Within hybrid DFT (HSE06), the O–Si complex (O_N–Si_B) in cubic boron nitride (charge +1, spin 1/2, about Cs symmetry, nucleus: N with 3 B at 1.56 to 1.57 Å and 1 Si at 1.69 Å, 3.09 Å from the atom with the most spin, mean of 2 alike) (remark: this charge is never the stable one) is found to have an a_iso(¹⁴N) of 6.30 MHz, a ¹⁴N dipolar HFCC A_dip (A∥ = A_iso + 2A_dip) of 1.10 MHz, an e²Qq/h (¹⁴N) of -0.64 MHz, an EFG asymmetry parameter η of 0.14, a N↑ − N↓ in the atom's Voronoi cell of 0.022 electrons and an atomic s spin population ρs (PAW sphere) of 0.002 electrons.
The Ge–Li complex (Ge_Ga–Li_Ga) in hexagonal gallium nitride (charge +1, spin 1, about C1 symmetry, nucleus: N with 3 Ga at 1.95 to 1.96 Å and 1 Li at 2.22 Å, 3.54 Å from the atom with the most spin) was studied in PBEsol on HSE06 geometries, where its a_iso(¹⁴N) equals 6.44 MHz, its ¹⁴N dipolar HFCC A_dip (A∥ = A_iso + 2A_dip) equals 10.2 MHz, its e²Qq/h (¹⁴N) equals 1.47 MHz and its N↑ − N↓ in the atom's Voronoi cell equals 0.466 electrons.
Within hybrid DFT (HSE06), the Sc–N complex (Sc_Al–N_i) in wurtzite aluminum nitride (P6_3mc) (charge +1, spin 1, about Cs symmetry, nucleus: N with 4 Al at 1.84 to 1.91 Å, 2.72 Å from the atom with the most spin, mean of 2 alike) is found to have an a_iso(¹⁴N) of 2.76 MHz, a ¹⁴N dipolar HFCC A_dip (A∥ = A_iso + 2A_dip) of 0.89 MHz, an e²Qq/h (¹⁴N) of -0.58 MHz, an EFG asymmetry parameter η of 0.61, a N↑ − N↓ in the atom's Voronoi cell of 0.029 electrons and an atomic s spin population ρs (PAW sphere) of 0.002 electrons.